Computed values

Q: What does r²SCAN+rVV10 give for erbium-doped tetragonal ZrO₂ (space group P42/nmc) with Er on 6.25% of its cation sites and compensating vacancies on 1.56% of its O sites (epitaxial constraint: polar phase (001), biaxial strain 0%, orientation of lowest energy for this phase, 1 SQS, Zr₃₀Er₂O₆₃)?
A: The mean Born charge of erbium is 3.98 e, the mean Born charge of zirconium is 5.39 e and the mean Born charge of oxygen is -2.70 e.

Q: What does r²SCAN+rVV10 give for polar o-Hf₀.₅Zr₀.₅O₂ with 12.5% of the cations replaced by Er and 3.12% of the O sites left vacant as compensation (fully relaxed, single Hf₁₄Zr₁₄Er₄O₆₂ SQS)?
A: The mean Born charge of erbium is 3.91 e, the mean Born charge of hafnium is 5.16 e, the mean Born charge of zirconium is 5.28 e and the mean Born charge of oxygen is -2.61 e.

Task: estimate the r²SCAN+rVV10 result for Er-substituted m-phase HfO₂ (P21/c) with an Er cation fraction of 6.25% and a compensating O-vacancy fraction of 1.56% (fully relaxed, single Hf₃₀Er₂O₆₃ SQS).
Answer: mean Born charge of erbium 3.85 e, mean Born charge of hafnium 5.10 e and mean Born charge of oxygen -2.55 e